First-principles data

Compound & Symmetry & System & Functional & Result \\
\hline
LaAu2Sn & P63/mmc, hexagonal & 197Au Mössbauer spectrum & r²SCAN & quadrupole splitting ΔEQ of Au -0.08 mm/s; zz component of the Au electric-field-gradient tensor in its principal axis system -0.76 ×10²¹ V/m²; gold electric field gradient (EFG) asymmetry parameter 0.00 \\
La6CSb2 & Fm-3m, cubic & - & r2SCAN+rVV10 & electronic density of states N(EF) with SO coupling 0.99 per eV per atom \\
MgIrAsO6 & P-31c, trigonal & - & r²SCAN & zz component of the Ir electric-field-gradient tensor in its principal axis system 6.01 ×10²¹ V/m²; iridium electric field gradient (EFG) asymmetry parameter 0.00 \\
ζ-MnZn13 & - & - & r²SCAN & universal anisotropy index A^U 0.92 \\
In4P6N12S & Cm, monoclinic & - & r²SCAN & effective mass of the hole polaron 3.0 m0 \\
La6In2C & Fm-3m, cubic & - & r²SCAN & nearest-neighbour bond length d(La–C) 2.52 angstrom; nearest-neighbour bond length d(La–In) 3.65 angstrom \\
YSc5N6 & C2/m, monoclinic & nitrogen self-interstitial & HSE06 & transition level ε(1+/1-) measured from the VBM 0.46 eV; transition level ε(1+/1-) measured down from the CBM 0.49 eV \\
CaNi2(O2)(PO4)2 & Fddd, orthorhombic & - & r2SCAN+U & calculated energy gap for the semiconducting spin direction 3.07 eV \\